[HSE06] HfRuSb in F-43m: theoretical E_g = 0.00 eV
[HSE03] Zr5TaAl3C3 in Cm: theoretical E_g = 0.00 eV
[LDA] hexagonal rhodium boride (Rh2B3) in P6_3/mmc: theoretical E_g = 0.00 eV
[BLYP] orthorhombic Sn2CN4 in Aea2, +1.2% uniaxial deformation along [001]: theoretical E_g = 1.30 eV
[TM] rhombohedral scandium cadmium oxide (Sc2CdO4) in R3m, in the Sc2ZnO4 lattice: theoretical E_g = 2.37 eV
[r2SCAN] MgAgCl3 in P-31m, +2.4% biaxial strain in the (11-20) plane: theoretical E_g = 3.61 eV
[PBEsol+SOC] L12 TiIr3: theoretical E_g = 0.00 eV
[r2SCAN] AlVO4 in F-43m, +1% biaxial strain in the (001) plane: theoretical E_g = 3.70 eV